First-principles data

optB88-vdW predicts that Re1 Ru3 (space group P6_3/mmc, hexagonal) (remark: doubtful: it includes the strain energy of another functional's geometry) has an energy of formation of -0.1 eV per atom.
r2SCAN predicts that Al1 Co6 Mn5 (space group Cmmm, orthorhombic) (remark: doubtful: it includes the strain energy of another functional's geometry) has an energy of formation of -0.2 eV per atom.
PBEsol predicts that Ag3 Cu3 Ga2 (space group Pmmm, orthorhombic) has an energy of formation of 0.0 eV per atom.
BEEF-vdW predicts that Ca6 Mg2 N1 (space group Fm-3m, cubic) has an energy of formation of -0.3 eV per atom.
HSE06 gives Ti2TaV3C4 (space group P-3m1) an energy of formation of -0.6 eV per atom.
LDA gives Al4 As1 Ga2 Sb5 (space group P3m1, trigonal) an energy of formation of -0.2 eV per atom.
optPBE-vdW gives Rh2NiSe6 (space group C2/m) (remark: doubtful: it includes the strain energy of another functional's geometry) an energy of formation of -0.3 eV per atom.
PBEsol predicts that Al6 Cu3 Rh1 (space group P3m1, trigonal) has an energy of formation of -0.4 eV per atom.
r2SCAN gives Hg2 S2 Se3 Zn3 (space group Imm2, orthorhombic) an energy of formation of -0.6 eV per atom.
r2SCAN+rVV10 gives Zr3Ti3Ir2 (space group R32) an energy of formation of -0.5 eV per atom.
SevenNet-0 (machine-learned potential) predicts that Pb1 S4 Sn2 Zn1 (space group Pmm2, orthorhombic) has an energy of formation of -0.4 eV per atom.
PBEsol gives As1 Hg1 In1 Se1 (space group R3m, rhombohedral) an energy of formation of -0.2 eV per atom.